Calculated properties

alpha-PbO2 (space group Pbcn), bismuth substitutional on lead, 1 in 8 by r2SCAN+rVV10 => substitution energy -0.54 eV
Ba5Ge2Bi (space group Fmmm), Si substituting for Ge, 1 in 8 by DFT (LDA) (remark: doubtful: it includes the strain energy of another functional's geometry) => substitution energy 0.49 eV
ZnWO4 (space group P2/c), Bi substituting for W, 1 in 8 by DFT-PBEsol (remark: doubtful: two programs disagree under PBEsol) => substitution energy 7.56 eV
Ti4Nb3VN8 (space group Cm), zirconium substitutional on titanium (site 3 of 4), 1 in 12 by DFT-HSE06 => substitution energy 0.28 eV
SrNi2Ga9 (space group P6/mmm), indium substitutional on gallium (2-fold site), 1 in 18 by DFT-HSE06 (remark: doubtful: the cell's symmetry or starting geometry may have kept it from a lower structure) => substitution energy 0.66 eV
pyrite-type PdN2 (space group Pa-3), lithium substitutional on palladium, 1 in 16 by rMS-RPBEl (remark: doubtful: it includes the strain energy of another functional's geometry) => substitution energy -1.90 eV
La9In3N2 (space group P-3m1), oxygen substitutional on nitrogen, 1 in 4 by SevenNet-0 (machine-learned potential) => substitution energy -2.46 eV
Mg5ZnIn2 (space group C2/m), tin substitutional on indium, 1 in 8 by DFT-PBEsol => substitution energy -0.09 eV
Sn3Ge2Se10 (space group P-3m1), indium substitutional on tin (site 2 of 2), 1 in 9 by rVV10 => substitution energy 0.08 eV
Ta2Nb2W7Mo (space group P3m1), Hf substituting for Nb (14-fold site), 1 in 6 by DFT (LDA) (remark: doubtful: it includes the strain energy of another functional's geometry) => substitution energy 0.23 eV
Ag2HgGeS3Te (space group Cm), phosphorus substitutional on tellurium, 1 in 4 by DFT-PBEsol (remark: doubtful: it includes the strain energy of another functional's geometry) => substitution energy 0.56 eV
NiAs-type PtSn (space group P63/mmc), Ir substituting for Pt, 1 in 16 by PET-OMat-S (machine-learned potential) => substitution energy 0.56 eV
L12 VCo3, antimony substitutional on cobalt, 1 in 24 by BLYP (remark: doubtful: it includes the strain energy of another functional's geometry) => substitution energy 1.33 eV
Y2PTe (space group R3m), Zr substituting for Y (3-fold site), 1 in 14 by PET-MAD-S 1.6 (machine-learned potential) => substitution energy 1.09 eV
La2AuCu4Si3 (space group C222), Ge substituting for Si (5-fold site), 1 in 9 by DFT-HSE06 (remark: doubtful: it includes the strain energy of another functional's geometry) => substitution energy -0.10 eV
KNaNb2O6 (space group Pm), nitrogen substitutional on oxygen (site 1 of 6), 1 in 24 by DFT-HSE06 (remark: doubtful: it includes the strain energy of another functional's geometry) => substitution energy 5.30 eV